Relaxed structures from a DFT study of atomic H adsorbed on Al/Ir-terminated IrAl(110) precovered with 2.9 CH2CHCH2 per nm²

They can include metastable forms and reference structures, such as a clean host or a free molecule. Learned potentials proposed many of the starting structures, and made any amorphous part.

A slab (Al32C9H16Ir32), relaxed in rev-vdW-DF2 with the first 32 atoms held:
89
Lattice="10.4141 0 0 -3.4714 9.8185 0 0 0 22.5" pbc="T T F"
Ir 0.868 1.227 6
Al 3.471 1.227 6
Ir 6.075 1.227 6
Al 8.678 1.227 6
Al 0 3.682 6
Ir 2.603 3.682 6
Al 5.207 3.682 6
Ir 7.81 3.682 6
Ir -0.868 6.136 6
Al 1.736 6.136 6
Ir 4.339 6.136 6
Al 6.943 6.136 6
Al -1.736 8.591 6
Ir 0.868 8.591 6
Al 3.471 8.591 6
Ir 6.075 8.591 6
Al 0 0 8.126
Ir 2.603 0 8.126
Al 5.207 0 8.126
Ir 7.81 0 8.126
Ir -0.868 2.455 8.126
Al 1.736 2.455 8.126
Ir 4.339 2.455 8.126
Al 6.943 2.455 8.126
Al -1.736 4.909 8.126
Ir 0.868 4.909 8.126
Al 3.471 4.909 8.126
Ir 6.075 4.909 8.126
Ir -2.603 7.364 8.126
Al 0 7.364 8.126
Ir 2.603 7.364 8.126
Al 5.207 7.364 8.126
Ir 0.864 1.22 10.22
Ir 6.037 1.25 10.226
Ir 2.617 3.678 10.226
Ir 7.807 3.673 10.218
Ir -0.877 6.141 10.223
Ir 4.337 6.137 10.226
Ir 0.881 8.588 10.223
Ir 6.122 8.565 10.231
Al 3.467 1.235 10.287
Al 8.67 1.207 10.259
Al 0.006 3.678 10.285
Al 5.213 3.669 10.301
Al 1.746 6.145 10.283
Al 6.955 6.133 10.283
Al -1.735 8.586 10.304
Al 3.487 8.593 10.279
Al -0.029 7.388 12.348
Ir 4.368 9.815 12.276
Ir 2.66 0.027 12.392
Al 6.963 2.443 12.447
Ir 9.548 2.409 12.375
Al 1.675 2.466 12.375
Al -1.644 4.844 12.364
Al 3.558 4.872 12.362
Ir 6.126 4.941 12.386
Ir 0.938 4.953 12.381
Al 5.181 7.388 12.378
Al 1.82 9.787 12.372
Al 0.031 0 12.469
Ir 4.331 2.407 12.495
Ir 2.613 7.324 12.481
Ir 7.812 7.301 12.49
H 9.27 2.539 13.97
C 2.931 0.441 14.508
C 4.092 1.368 14.543
C 6.588 5.217 14.492
C 1.181 5.407 14.49
C 2.384 6.281 14.514
C 7.66 6.254 14.515
C 3.931 2.782 14.626
C 7.359 7.647 14.612
C 2.298 7.702 14.628
H 3.326 5.806 14.82
H 2.033 0.908 14.943
H 5.054 0.949 14.866
H 2.93 3.151 14.878
H -1.766 5.923 14.861
H 0.311 5.939 14.911
H 6.327 7.925 14.859
H 1.325 8.116 14.912
H 6.925 4.278 14.954
H 5.688 5.572 15.019
H 3.149 8.254 15.033
H -0.337 9.323 15.045
H 4.741 3.376 15.053
H 1.314 4.473 15.052
H -2.313 8.314 15.054

A slab (Al32C9H16Ir32), relaxed in rev-vdW-DF2 with the first 32 atoms held:
89
Lattice="10.4141 0 0 -3.4714 9.8185 0 0 0 22.5" pbc="T T F"
Ir 0.868 1.227 6
Al 3.471 1.227 6
Ir 6.075 1.227 6
Al 8.678 1.227 6
Al 0 3.682 6
Ir 2.603 3.682 6
Al 5.207 3.682 6
Ir 7.81 3.682 6
Ir -0.868 6.136 6
Al 1.736 6.136 6
Ir 4.339 6.136 6
Al 6.943 6.136 6
Al -1.736 8.591 6
Ir 0.868 8.591 6
Al 3.471 8.591 6
Ir 6.075 8.591 6
Al 0 0 8.126
Ir 2.603 0 8.126
Al 5.207 0 8.126
Ir 7.81 0 8.126
Ir -0.868 2.455 8.126
Al 1.736 2.455 8.126
Ir 4.339 2.455 8.126
Al 6.943 2.455 8.126
Al -1.736 4.909 8.126
Ir 0.868 4.909 8.126
Al 3.471 4.909 8.126
Ir 6.075 4.909 8.126
Ir -2.603 7.364 8.126
Al 0 7.364 8.126
Ir 2.603 7.364 8.126
Al 5.207 7.364 8.126
Ir 0.852 1.226 10.235
Ir 6.062 1.238 10.223
Ir 2.611 3.685 10.224
Ir 7.824 3.682 10.228
Ir -0.84 6.12 10.207
Ir 4.326 6.147 10.229
Ir 0.884 8.577 10.232
Ir 6.038 8.623 10.208
Al 3.465 1.237 10.285
Al 8.681 1.24 10.305
Al -0.004 3.672 10.288
Al 5.204 3.687 10.286
Al 1.731 6.151 10.3
Al 6.947 6.157 10.271
Al -1.754 8.574 10.258
Al 3.461 8.59 10.287
Al 6.973 2.439 12.35
Ir 7.799 7.378 12.277
Ir -0.938 9.813 12.347
Al 5.115 0.042 12.351
Al 1.759 2.427 12.371
Ir 0.821 4.871 12.399
Ir 6.019 4.891 12.388
Al 3.387 4.957 12.357
Al 8.59 4.976 12.396
Al -0.039 7.355 12.44
Al 5.263 7.358 12.383
Ir 4.283 9.79 12.398
Ir -0.873 2.514 12.494
Ir 4.339 2.507 12.471
Ir 2.586 7.428 12.486
Al 6.904 9.81 12.474
H -0.603 9.425 13.898
C -0.665 3.539 14.531
C 4.551 3.585 14.512
C 0.462 4.513 14.51
C 5.755 4.456 14.496
C 2.786 8.463 14.528
C 3.923 9.424 14.507
C -0.445 2.131 14.618
C 4.641 2.168 14.628
C 3.01 7.056 14.61
H 3.605 4.061 14.806
H 0.567 1.788 14.864
H 5.612 1.761 14.929
H 6.622 3.924 14.921
H 8.78 3.928 14.87
H 4.026 6.735 14.869
H 1.813 8.845 14.866
H 7.153 0.541 15.03
H 9.184 1.505 15.045
H 3.786 1.61 15.015
H 1.356 4.085 14.994
H 0.196 5.452 15.012
H 2.228 6.427 15.039
H 4.82 8.986 14.971
H 5.617 5.389 15.055

A slab (Al32C9H16Ir32), relaxed in rev-vdW-DF2 with the first 32 atoms held:
89
Lattice="10.4141 0 0 -3.4714 9.8185 0 0 0 22.5" pbc="T T F"
Ir 0.868 1.227 6
Al 3.471 1.227 6
Ir 6.075 1.227 6
Al 8.678 1.227 6
Al 0 3.682 6
Ir 2.603 3.682 6
Al 5.207 3.682 6
Ir 7.81 3.682 6
Ir -0.868 6.136 6
Al 1.736 6.136 6
Ir 4.339 6.136 6
Al 6.943 6.136 6
Al -1.736 8.591 6
Ir 0.868 8.591 6
Al 3.471 8.591 6
Ir 6.075 8.591 6
Al 0 0 8.126
Ir 2.603 0 8.126
Al 5.207 0 8.126
Ir 7.81 0 8.126
Ir -0.868 2.455 8.126
Al 1.736 2.455 8.126
Ir 4.339 2.455 8.126
Al 6.943 2.455 8.126
Al -1.736 4.909 8.126
Ir 0.868 4.909 8.126
Al 3.471 4.909 8.126
Ir 6.075 4.909 8.126
Ir -2.603 7.364 8.126
Al 0 7.364 8.126
Ir 2.603 7.364 8.126
Al 5.207 7.364 8.126
Ir 0.86 1.233 10.221
Ir 6.05 1.235 10.232
Ir 2.627 3.679 10.232
Ir 7.816 3.669 10.227
Ir -0.876 6.144 10.234
Ir 4.37 6.114 10.207
Ir 0.833 8.609 10.208
Ir 6.08 8.588 10.226
Al 3.466 1.237 10.285
Al 8.676 1.227 10.286
Al -0.005 3.68 10.285
Al 5.2 3.679 10.302
Al 6.948 6.142 10.287
Al 1.75 6.158 10.257
Al -1.738 8.58 10.306
Al 3.46 8.578 10.272
Al 1.671 2.498 12.35
Al 6.881 2.507 12.349
Ir 0.873 4.961 12.35
Ir 2.589 7.371 12.277
Ir 7.852 0.035 12.391
Ir 2.613 0.067 12.398
Al -1.672 4.9 12.374
Al 3.483 4.946 12.442
Ir 6.096 4.97 12.403
Al 5.124 7.396 12.403
Al -3.429 9.786 12.356
Al 1.793 9.773 12.378
Ir 4.299 2.429 12.486
Ir 9.493 2.43 12.467
Ir 7.782 7.329 12.482
Al 0.005 7.391 12.466
H 1.303 4.803 13.913
C 3.096 0.349 14.498
C 8.003 0.555 14.491
C 4.159 1.398 14.517
C 8.585 1.929 14.504
C 6.559 5.277 14.503
C 7.652 6.293 14.52
C -0.422 2.145 14.594
C 3.843 2.789 14.602
C 7.36 7.687 14.606
H 0.199 1.277 14.85
H 2.809 3.063 14.849
H 5.147 1.084 14.878
H 7.928 2.735 14.854
H -1.771 5.959 14.856
H 6.329 7.959 14.864
H 7.028 0.514 14.995
H 2.197 0.699 15.03
H -0.057 3.086 15.01
H 4.581 3.465 15.039
H 6.863 4.348 15.007
H 5.655 5.66 15.002
H -2.304 8.355 15.032
H -0.03 9.234 14.963
H 5.198 9.66 14.996
